First-principles data

rev-vdW-DF2 predicts that the dissociation of adsorbed SiH2I2 into adsorbed SiHI2 and H on I-covered, Si-terminated tetragonal MoSi2(112) (5.6 I nm⁻²) (A = 1.24 nm²) (remark: this method missed its lab check on clean surfaces' barriers; the surface itself rearranges; the layer rearranges into a higher form than its reference, and a lower one may exist; the barrier may be far too high, as the path may not begin at the reactant's lowest pose; the search may have missed a lower arrangement of the layer) has a reverse activation barrier from the separately adsorbed products of 1.28 eV.
PBEsol (partly with r²SCAN force constants) + T-matrix and Boltzmann transport gives a ruthenium dopant on a silicon site (RuSi) in 4H-silicon carbide (4H polytype, Si(h) site, q = +1, 1 unpaired electron, no phonon-carrier scattering, defect concentration 1×10²⁰ cm⁻³, directionally averaged) (remark: the same calculation in r2SCAN missed its lab check on dopants that give free carriers; the defect's scattering is probably a little low; leaves out scattering by the defect's spin or reorientation; rough, as its electronic state depends on the k-points; the force constants are rough; sensitive to a small gap between the defect's levels) a 200 K lattice thermal conductivity of 240 W m-1 K-1, a 400 K lattice thermal conductivity of 116 W m-1 K-1 and a 600 K lattice thermal conductivity of 81.0 W m-1 K-1.
transition-state theory with Eckart tunneling on ωB97M-V//ωB97X-D3(BJ) predicts that the gas-phase formation of SiHI2OCH2CH3 and H2 from SiH2I2 and CH3CH2OH by protonolysis (remark: this method missed its lab check on rates) has a log10 rate constant (cm3 molecule-1 s-1, 100 °C, high-P limit) of -29.8, a log10 rate constant (cm3 molecule-1 s-1, 200 °C, high-P limit) of -26.9, a log10 rate constant (cm3 molecule-1 s-1, 300 °C, high-P limit) of -24.8 and a log10 rate constant (cm3 molecule-1 s-1, 400 °C, high-P limit) of -23.4.
HSE06 on r²SCAN geometries predicts that an O atom (bonded to 1 In, 1 Ga and 1 Zn; 3.23 Å from the defect) at an O vacancy holding one H (charge -1; as H on metal; the missing O was bonded to 1 In, 2 Ga and 1 Zn; nearest metals Ga at 1.6 Å, Ga at 1.8 Å, Zn at 2.5 Å, In at 2.8 Å and Ga at 3.3 Å) in amorphous 2:3:1 indium-gallium-zinc oxide (remark: such values missed their lab check; a learned potential made the glass; metals trap two of the electrons, and in HSE06 such forms are almost never as stable as charge +1) has a ¹⁷O QCC (C_Q) of 5.37 MHz.
PBEsol ΔSCF on r²SCAN geometries predicts that a scandium–beryllium defect pair (ScGa–BeGa) in wurtzite gallium nitride (P63mc) (charge -1, atom: N with 1 Be at 1.79 Å, 2 Ga at 1.92 Å and 1 Sc at 2.04 Å, 1.8 Å from the defect) (remark: such values missed their lab check) has a N 1s core-level shift (CLS) referenced to the ideal bulk crystal of -1.25 eV.
HSE06 hybrid DFT gives Bi on B's site beside a vacancy of N in free-standing monolayer h-BN (remark: depends on the cell's size; a lower bound, as the guest's own compounds aren't counted; not checked against measurements) a zero-charge defect formation energy, boron-rich growth conditions, solid Bi as reference phase of 7.10 eV and a zero-charge defect formation energy, nitrogen-rich growth conditions, solid Bi as reference phase of 7.10 eV.
HSE06 hybrid DFT gives missing O atom near the interface of a GeO2 film on Ge(110) (0.6 Å from interface 1 in a-GeO2, coordinated by 2 Ge) (remark: one site in one model) a total spin moment in charge state +2 of 0.00 μB and a shortest Ge-Ge distance across the vacancy in charge state +2 of 4.44 Å.
HSE06 on r²SCAN geometries gives an In atom (bonded to 5 O; 3.04 Å from the defect) at an O vacancy (charge +2; the missing O was bonded to 2 In and 1 Ga; nearest metals Ga at 2.2 Å, In at 2.3 Å, In at 2.4 Å, Zn at 3.0 Å and In at 3.0 Å) in amorphous 4:1:1 indium-gallium-zinc oxide (remark: such values missed their lab check, which had only other elements; a learned potential made the glass; includes a lasting rearrangement of the glass) a ¹¹⁵In nuclear quadrupole coupling constant (C_Q) of 254 MHz.
r²SCAN+rVV10 gives PH3 adsorbed on AlN(10-10) with one NH2 on each top Al and one H on each top N (undissociated, 1.08 molecules/nm²) an adsorbate net charge from Bader analysis of -0.01 e and an adsorption-induced change in vacuum level, ΔE_vac of 0.15 eV.
HSE06 on r²SCAN geometries gives an O atom (bonded to 3 Ga; 2.56 Å from the defect) (the higher in coupling of 2 such) at an O vacancy holding one H (charge +1; as H on metal; the missing O was bonded to 3 Ga; nearest metals Ga at 1.7 Å, Ga at 2.1 Å, Ga at 2.3 Å, Ga at 3.3 Å and Ga at 3.3 Å) in amorphous Ga2O3 (remark: such values missed their lab check; a learned potential made the glass) a ¹⁷O QCC (C_Q) of 5.75 MHz.
RPBE//rev-vdW-DF2 gives the reaction SiH3CH3* → SiH2CH3* + H* on Co/Si-terminated CoSi(100) precovered with 8.5 Cl per nm² (1.17 nm² cell) (remark: the surface itself rearranges; it binds differently on the clean surface) a difference in gas-referenced transition-state energy between the covered and clean surfaces (covered − clean) of 2.32 eV.
PBEsol on r²SCAN geometries predicts that F on C's site (2.1 Å into the electrode from the electrode's outer plane; nearest its centre are F at 0.0 Å, Ti at 2.1 Å and Ti at 2.1 Å) in a stack of Ti3AlC(001)/m-HfO2(001)/Ti3AlC(001) stack (remark: atoms' shifts narrowly missed their lab check; one small model of the interface; includes a wider rearrangement of the stack; the stack's own moments are left out) has a defect-induced Ti 2p XPS binding energy shift in the initial-state approximation for an atom located 2.1 Å from the center of the defect, ranked 3rd of the 3 types there in descending order of value of 0.08 eV, an initial-state Ti 2p chemical shift caused by the defect, mean over 2 atoms at d = 2.1 Å from the defect's centre, the 2nd highest of 3 groups there of 0.16 eV, an initial-state Ti 2p binding-energy shift caused by the defect (mean over 2 atoms 2.1 Å from the defect's centre, the highest in value of 3 sorts there) of 0.23 eV, an initial-state contribution to the defect-induced Ti 2p binding-energy shift of an atom 3.2 Å from the defect's center of 0.41 eV, a defect-induced Al 2p XPS binding energy shift in the initial-state approximation for an atom located 3.5 Å from the center of the defect, ranked 3rd of the 3 types there in descending order of value of -0.09 eV and an initial-state Al 2p chemical shift caused by the defect, mean over 4 atoms at d = 3.5 Å from the defect's centre, the 2nd highest of 3 groups there of 0.04 eV.
RPBE on rescaled r²SCAN geometries gives cleavage through a sheet of Cr on Ti sites in the (100) plane of TiN (Fm-3m) (2.79 Cr per nm² or 1 per 4 primitive cells of the plane, neutral cell, cut between atomic planes 2.12 Å apart, with Ti and N outermost on both sides) (remark: not checked against measurements) a relaxed ΔW_sep per Cr atom (bulk-to-surface E_seg, negative if embrittling) of -0.09 eV, a relative change in relaxed W_sep vs. the pure crystal of -2.0 % and an energy per unit cross-sectional area to cleave into two relaxed surfaces of 2.00 J m-2.
PBEsol on HSE06 geometries gives the magnesium–vacancy pair (VC–MgC) in cubic diamond (carbon) (charge -3, spin 1/2, about Ci symmetry, nucleus: C with 4 C at 1.53 to 1.55 Å, 2.42 Å from the atom with the most spin, mean of 2 alike) (remark: not a gapped ground state in this method) an isotropic HFCC for ¹³C of 7.62 MHz, a ¹³C anisotropic hyperfine parameter b (A∥ = a + 2b) of 1.46 MHz and a site spin magnetisation (Voronoi-cell integration) of 0.011 electrons.
r²SCAN+rVV10 predicts that non-polar orthorhombic (Pbcn) HfO2 with Sr on 3.12% of the cation sites, compensating vacancies on 1.56% of the O sites and uncompensated vacancies on 3.12% of the O sites (stress-free, one quasi-random Hf31SrO61 cell) (remark: not checked against measurements; an electronic state is unsure) has an energy referenced to the polar Pca21 structure of 99.2 meV per formula unit.
r²SCAN+rVV10 predicts that the band of the bend of CH bonded to two C and Zr (the 5th highest in wavenumber of 6 such; 2 modes per cell) at the reacting site after the step O-SiMe3* + ZrCp(NMe2)3 → O-Zr(C5H5)(NMe2)2* + SiMe3(NMe2) (earlier: SiMe3(NMe2) binds at O-H and loses NMe2 as HNMe2) on α-cristobalite SiO2(101) with a single-silanol density of 4.9 nm⁻² (simulation cell of 1.6 nm²) (remark: such values missed their lab check in r2SCAN+rVV10; the product may have lower forms) has a lowest harmonic frequency in the band of 905 cm⁻¹ and a highest harmonic normal-mode frequency within the band of 914 cm⁻¹.
DD-PBE0 on HSE06 geometries gives an yttrium–lanthanum defect pair (YZr–LaHf) in HZO (Pc) (polar orthorhombic phase, alternating Hf/Zr (001) layers, charge state -1, S = 1/2, approximately C1 symmetry) (remark: this charge is never the stable one; the defect's images may have set the spin's place) an integrated spin density summed over all Hf sites of -0.03 electrons, an integrated spin density summed over all La sites of 0.01 electrons, an integrated spin density summed over all O sites of 1.03 electrons, an integrated spin density summed over all Y sites of 0.00 electrons and an integrated spin density summed over all Zr sites of -0.01 electrons.
DFT (PBEsol) predicts that the band of the O-H stretch of hydrogen-bonded OH bonded to two Al and Ru (the higher in wavenumber of 2 such; one mode per cell) at the reacting site after the step O-H* + Ru(EtCp)2 → O-Ru(EtCp)* + EtCpH on hydroxylated α-Al2O3(0001), with 15.3 bridging OH per nm² (1.4 nm² cell) (remark: not checked against measurements; the product may have lower forms) has an integrated IR absorption intensity per cell, polarised along the surface normal of 9.4 km/mol.
ωB97M-V//ωB97X-D3(BJ) gives gas-phase ligand exchange between Hf(CH3)3Cl and Al(CH3)3 to form Hf(CH3)4 and Al(CH3)2Cl (remark: not checked against measurements) an enthalpy of reaction at 298 K of 42.4 kJ mol⁻¹, a molar Gibbs energy change on reaction at 100 °C and a pressure of 1 bar of 43.3 kJ mol⁻¹, a molar Gibbs energy change on reaction at 200 °C and a pressure of 1 bar of 43.2 kJ mol⁻¹, a molar Gibbs energy change on reaction at 300 °C and a pressure of 1 bar of 43.0 kJ mol⁻¹ and a molar Gibbs energy change on reaction at 400 °C and a pressure of 1 bar of 42.7 kJ mol⁻¹.
HSE06-D3(BJ)//r²SCAN+rVV10 with a ωB97M-V cluster correction predicts that the reaction Si-H* + Zr(NEtMe)4 → Si-NEtMe* + ZrH(NEtMe)3 (ligand's swap with surface hydrogen) on Si(100)-(2×1):H (one H per dimer atom) (simulation cell of area 1.18 nm²) (remark: not checked against measurements; crowded by its periodic images; the saddle covers only part of the step) has a ΔE‡ relative to the adsorbed reactants of 0.93 eV, an ETS relative to the separated reactants of -0.04 eV and a backward activation energy from the adsorbed product complex of 0.78 eV.
rev-vdW-DF2//r²SCAN+rVV10 predicts that the removal of one surface atom as Nb(g) on initially bare Nb(110), after adsorbing 9.8 Br per nm² (0.92 nm² cell) (remark: not checked against measurements; an upper bound) has a ΔE_removal at the most favorable site found, with any ligands drawn from the surface of 6.99 eV.
r²SCAN+rVV10 gives a shorted capacitor of polar (Pca21) Hf0.5Zr0.5O2 (001) between Ti-ended TiN(111) electrodes (8 cation planes thick, ordered alloy, rock-salt TiN strained to fit the film, abrupt single-domain model, polarization counted from cubic fluorite, with Ta in place of all the outermost cations and 1/2 O added for each outermost cation at its top interface, polarized toward the top interface) (remark: not checked against measurements; the reference film became distorted at an interface) a change in electron barrier height at the top interface relative to the stoichiometric interface of 0.78 eV.
TASK on r²SCAN geometries gives InAlP2 (P-4m2) with O on 6.25% of the P sites (1.4×10²¹ cm⁻³) (ordered alloy, periodic array of neutral dopants, at the undoped r2SCAN lattice, no spin-orbit coupling) (remark: not checked against measurements) a calculated first moment of the lowest minority-spin in-gap impurity band above the VBM of 1.79 eV, a calculated bottom of the lowest minority-spin impurity band in the gap, above the valence band edge of 1.47 eV, a calculated EIB,top − E_VBM for the lowest minority-spin in-gap impurity band of 1.88 eV, an occupied fraction of the lowest minority-spin defect band inside the band gap of 0.0 %, an O character of the lowest minority spin in-gap impurity band of 8 % and a percentage of the lowest-energy minority-spin dopant-induced gap band residing on atoms next to oxygen of 46 %.
B2GP-PLYP-D3(BJ)//ωB97X-D3(BJ) predicts that the gas-phase dissociation GaMe3(py) → GaMe3 + pyridine (py: pyridine) (remark: not checked against measurements) has a BDE(0 K) of 0.85 eV.
r2SCAN meta-GGA gives Ga on Zn's site in Zn4SeS3 (P-43m) (an ordered alloy) a number of singly occupied orbitals in the +1 charge state of 0.0, a number of singly occupied orbitals in the 0 charge state of 1 and a number of singly occupied orbitals in the -1 charge state of 0.0.
r²SCAN-D4//ωB97X-D3(BJ) predicts that gaseous Cu(hfac)2⁺ (triplet, cation of: bis(hexafluoroacetylacetonato)copper) (remark: the singlet is spin-contaminated, so the true gap is probably about twice this; a ground state's spin is unsure) has an Eel(S = 0) − Eel(S = 1) of 0.06 eV.
HISS gives self-trapped holes (a peroxide at charge +2) in amorphous InGaZnO4 of low density (5.53 g/cm³) (Fermi level at the conduction band minimum, against the perfect film) (remark: a learned potential made the glass; not checked against measurements, and a related check on crystals missed) a std. dev. across sites of the q = +2 formation energy at the top of the valence band of 0.47 eV.
HSE06 ΔSCF on r²SCAN geometries predicts that an In atom (with a share of the trapped electrons; neighbours O at 2.12, 2.13, 2.22 and 2.25 Å; nearest metal In at 2.85 Å; 1.96 Å from the defect) at an O vacancy (charge 0; the missing O was bonded to 3 In and 1 Zn; nearest metals In at 2.0 Å, In at 2.1 Å, In at 2.5 Å, Zn at 2.8 Å and In at 3.0 Å) in non-crystalline In-Zn oxide of metal composition In:Zn = 2:1 (remark: not checked against measurements; a learned potential made the glass; it may ionize in a larger cell) has a XPS chemical shift ΔEb of the In 3d level relative to its mean in the defect-free film of -0.26 eV.
DFT (PBEsol) gives Ag at the Σ5 (001) twist GB in fcc Ir (1 solute atom per 0.74 nm²) (remark: the same calculation in r2SCAN missed its lab check) an impurity segregation energy from substitutional solution in bulk iridium, energetically most favourable site (negative if bound) of -0.85 eV.
r2SCAN meta-GGA gives an In atom (bonded to 6 O at 2.13 to 2.29 Å) in In2O3 in the amorphous state (pristine, quenched model 7) (remark: such values missed their lab check, which had only other elements; a learned potential made the glass) a ¹¹⁵In nuclear quadrupole coupling constant (C_Q) of 167 MHz and an EFG tensor asymmetry of 0.13.
r2SCAN meta-GGA predicts that Mg-doped 4H-SiC (P6₃mc, 1.3×10²¹ cm⁻³, 2.78% of Si sites substituted) (periodic array of neutral dopants, site beside 4 C (quasi-cubic), at the undoped r2SCAN lattice, a competing form, moved to the site beside 4 C (hexagonal), site symmetry 3m) (remark: not checked against measurements) has an energy referenced to the most stable defect geometry with local symmetry 3m of 0.06 eV, a ⟨dNN⟩ around Mg of 2.094 Å, a shortest nearest-neighbour bond length at the magnesium atom of 2.093 Å, a longest Mg nearest-neighbor bond length of 2.098 Å, a displacement of the Mg atom from its ideal lattice site of 0.00 Å and a mag. moment/dopant of 2 μB.
HSE06 on r²SCAN geometries predicts that an O atom (bonded to 1 Ga and 2 Zn; 3.49 Å from the defect) at an O vacancy holding two H (charge 0; as two H on metals; the missing O was bonded to 1 Ga and 3 Zn; nearest metals Ga at 1.8 Å, Zn at 2.1 Å, Zn at 2.2 Å, Zn at 3.1 Å and Zn at 3.2 Å) in amorphous Ga-Zn oxide (Ga:Zn = 1:2) (remark: such values missed their lab check; a learned potential made the glass; includes a lasting rearrangement of the glass) has a ¹⁷O QCC (C_Q) of 4.18 MHz.